DFT results

## hydroxylated hexagonal La2O3(0001) with a surface OH concentration of 10.0 × 10¹⁴ cm⁻², reaction O-H* + O-AlEt2* → (O)2AlEt* + C2H6 (later ligand exchange; following O-H* + AlEt3 → O-AlEt2* + C2H6; the grafted Al is bonded to one O and one OH of the surface), 1.20 nm² cell
transition-state theory on HSE06-D3(BJ)//r2SCAN+rVV10 results
remark: r2SCAN+rVV10 missed its lab check on barriers; may be largely strain; other bonds change too
log k (base 10, s⁻¹), 100 °C: -0.7
log k (base 10, s⁻¹), 200 °C: 2.2
log k (base 10, s⁻¹), 300 °C: 4.1
log k (base 10, s⁻¹), 400 °C: 5.4

## amorphous oxide with a metal composition of In:Ga:Zn = 2:1:2, O atom (bonded to 2 In and 1 Zn; 2.80 Å from the defect) at an O vacancy (charge +2; the missing O was bonded to 2 In, 1 Ga and 1 Zn; nearest metals Ga at 1.6 Å, Zn at 2.1 Å, In at 2.6 Å, In at 2.8 Å and Zn at 3.4 Å)
HSE06 on r2SCAN geometries results
remark: such values missed their lab check; a learned potential made the glass
oxygen-17 quadrupolar coupling C_Q: 6.26 MHz

## Al on In's site with added H near the interface of amorphous Al2O3 on bixbyite In2O3(001), 6.6 Å into the bixbyite In2O3 from interface 1
HSE06 hybrid DFT results
remark: one site in one model; a metastable level; involves a charge at which the stack's own anions bond to each other; its depth differs with its charge; this method missed its lab check
thermodynamic charge transition level ε(+3/+2) above the valence-band maximum of bixbyite In2O3: 1.39 eV

## single Mn adatom at a square-microfacet (A-type) step on the Cu(111) surface
r2SCAN+rVV10 results
minimum Cu distance at the step's foot: 2.52 Å
QTAIM charge at the foot of the step: 0.64 e
magnitude of the Hirshfeld-partitioned spin moment at the step foot: 4.64 μB

## dissociation of adsorbed WO2Cl2 into adsorbed WO2Cl and Cl on O-covered, Si-terminated tetragonal WSi2(112) (12.9 O nm⁻²), 1.24 nm² cell
r2SCAN+rVV10//rev-vdW-DF2 results
remark: the same calculation in rev-vdW-DF2 missed its lab check on clean surfaces' barriers; the surface itself rearranges; an adsorbed state may be short-lived; it may split as it lands; may include a further rebuilding of the surface
energy barrier for the surface reaction from the adsorbed initial state: 1.09 eV

## P63mc InN containing 2.0×10²¹ cm⁻³ of Se_N substitutional defects (6.25% of N sites), periodic array of neutral dopants, at the undoped r2SCAN lattice, no spin-orbit coupling
r2SCAN meta-GGA results
remark: not checked against measurements
free-electron density normalized to the dopant density (n/N_dop): 1

## Rh(CH2CHCH2)3 on the (111) surface of rhodium precovered with 1.9 CH2CHCH2 species per nm², 1.57 nm² cell
RPBE//rev-vdW-DF2 results
remark: the same calculation in rev-vdW-DF2 missed its lab check on clean surfaces
adsorption energy E_ads (negative = bound): 1.03 eV

## hydroxylated β-Ga2O3(010) at a terminal OH coverage of 5.8 nm⁻² and a bridging OH coverage of 5.8 nm⁻², Ga atom (in C2H6GaO3; bonded to O and C, and to 2 O of the surface) of the adsorbed product of the step O-GaMe2* + O3 → O-GaMe(OOOMe)* (earlier: GaMe3 binds at O-H and loses Me as CH4), coverage 0.73 per nm²
HSE06 ΔSCF on r2SCAN+rVV10 geometries results
remark: its lab check passed, but had no case like this; the product may have lower forms
Ga 2p3/2 core-level shift with respect to the substrate line: 0.44 eV